Computed values

| Compound | Case | Method | Remark | E_seg vs. substitutional solute in bulk Cu (E_seg < 0: segregation favored) [eV] |
|---|---|---|---|---|
| yttrium at the Σ5 (001) twist grain boundary in face-centered cubic copper | most compressed Cu substitutional site, solute coverage 1/0.64 nm⁻² | r²SCAN | this method missed its lab check | -1.27 |